First-principles data

rev-vdW-DF2 run on rhombohedral SnCdSeTe (space group R-3m, #166) finished: lowest optical phonon at the zone centre (negative if imaginary) = 30.23 cm⁻¹
LDA run on wurtzite InSb (space group P6₃mc, #186), -0.75% uniaxial strain along [0001] finished: lowest optical phonon at the zone centre (negative if imaginary) = 28.65 cm⁻¹
PBEsol run on Hg2CuTi-type GaCoTi₂ finished: lowest optical phonon at the zone centre (negative if imaginary) = 168.1 cm⁻¹
SevenNet-0+D3(BJ) (machine-learned potential) run on cubic double perovskite TaAlSr₂O₆ finished: lowest optical phonon at the zone centre (negative if imaginary) = -33.99 cm⁻¹
SevenNet-l3i5 (machine-learned potential) run on cubic Co₄MoHf (space group F-43m, #216) finished: lowest optical phonon at the zone centre (negative if imaginary) = 71.38 cm⁻¹
SevenNet-l3i5 (machine-learned potential) run on tetragonal RuSi₂ (space group P4/mmm, #123) finished: lowest optical phonon at the zone centre (negative if imaginary) = 153.7 cm⁻¹
PBEsol run on orthorhombic Ge₄SSe₂Te (space group Cmmm, #65) finished: lowest optical phonon at the zone centre (negative if imaginary) = -87.77 cm⁻¹
r2SCAN run on Zr4Hf3TiGe4 (space group I-42m) finished: lowest optical phonon at the zone centre (negative if imaginary) = 71.06 cm⁻¹